We ran r2SCAN+SOC on As_{Ge} (site 2 of 3) in Ti3Ta3Ge4 (space group C2, monoclinic) (1 in 12) (remark: doubtful: it includes the strain energy of another functional's geometry) and found that its substitution energy is -0.24 eV. When beta-copper tetraborate is calculated with SOGGA, the largest spin moment on one atom is 0.649 μB. When the (10-10) surface of Ta2NbP3 (space group R32) (6.6 Å film) is calculated with PBEsol+DMFT, the largest lasting moment of a d shell in the paramagnet is 0.226 μB, the largest instantaneous moment of a d shell is 1.745 μB and the mass enhancement of the quasiparticles is 1.069. When Zn_{In} in Heusler HfAu2In (1 in 8) is calculated with HSE06 (remark: doubtful), the substitution energy is -0.33 eV. When the Al2C(11-20) surface (space group P-3m1, trigonal) (4.6 Å film) is calculated with MVS, the density of states within about 0.2 eV of the Fermi level is 0.327 states/eV per atom. When a (11-20) film of Mg2InN (about 8 Å thick (on the ordered crystal's own axes)) is calculated with EV93, the work function is 3.43 eV. We ran r2SCAN on V_{Cd}⁰ (site 2 of 2) in MgCd2Zn3Se6 (space group P3m1, trigonal) (36-atom cell) (remark: doubtful: the moment doesn't fit the electron count, so bands are partly filled on this k-mesh) and found that its net spin moment of the cell is 0.814 μB and its largest spin moment on one atom is 0.116 μB. We ran BLYP on ordered RhZn2Ge0.5Si0.5 (space group P-6m2, hexagonal) and found that its density of states within about 0.4 eV of the Fermi level is 0.205 states/eV per atom. We ran optB88-vdW on the SrCa2Te3(010) surface (space group Immm, orthorhombic) (6.4 Å film) and found that its electron affinity is 2.87 eV. We ran LDA on S_{Te} (site 1 of 2) in titanium ditelluride (space group P6_3mc, hexagonal) (1 in 16) and found that its substitution energy is -1.13 eV. We ran SOGGA on the (11-20) surface of Pb2SeTe (space group R3m) (4.3 Å film) and found that its electron affinity is 3.62 eV. When NbCo3 (space group P3m1, trigonal) is calculated with PBEsol (remark: not the ground state), the density of states within about 0.4 eV of the Fermi level is 1.421 states/eV per atom, the spin polarisation near the Fermi level is -15.53 % and the largest spin moment on one atom is 1.095 μB. When La2Ag4AlCdIn2 (space group P4mm, tetragonal) is calculated with PBEsol, the energy of formation is -0.29 eV per atom. We ran LDA on V_{Si}⁰ (5-fold site) in Ba2ZnGa4Si3 (space group P-4m2, tetragonal) (30-atom cell, from the pure elements) (remark: doubtful: it includes the strain energy of another functional's geometry) and found that its defect formation energy is 1.36 eV. We ran PBEsol on Ge substituting for W in 2H-WTe2 (space group P63/mmc) (1 in 8) (remark: doubtful) and found that its net spin moment of the cell is 0.224 μB and its largest spin moment on one atom is 0.036 μB. When a (100) film of LaIrGeN (about 10 Å thick (on the ordered crystal's own axes), with Pd for the outermost Ir) is calculated with MS-PBEl, the work function is 2.77 eV. When ZrSn2S6 (space group P-31m) is calculated with LDA, the volume is 21.8 Å³ per atom. When ordered Rb0.5Na0.5PbSb0.75As0.25 (space group Cm, monoclinic) is calculated with HSE06, the energy of formation is -0.31 eV per atom. We ran HSE06@PBE on the ordered Ga0.5Al0.5N(100) surface (space group Pca2_1, orthorhombic) (8.2 Å film) and found that its theoretical band gap is 3.34 eV. We ran mBEEF on the La4Pd2Ag5(100) surface (space group P2/m, monoclinic) (14.8 Å film) and found that its density of states within about 0.2 eV of the Fermi level is 0.762 states/eV per atom. When ordered Sr0.5Ca0.5Cu2Al3 (space group P6/mmm, hexagonal) is calculated with SCAN (remark: doubtful), the density of states within about 0.4 eV of the Fermi level is 0.311 states/eV per atom. We ran r2SCAN on the Hf3Nb2C3N2(001) surface (space group I4/mmm, tetragonal) (11.3 Å film) and found that its mean distance to the nearest neighbour is 2.221 Å, its distance between the film's outermost nuclei is 9.262 Å and its shortest distance between two atoms is 2.154 Å. When Cd2ZnSSe2 (space group Cmc2_1, orthorhombic) is calculated with SevenNet-0 (machine-learned potential), the energy of formation is -0.67 eV per atom. When the PdNi3(110) surface (space group P4/mmm, tetragonal) (5.5 Å film) is calculated with mBEEF, the theoretical band gap is 0.00 eV.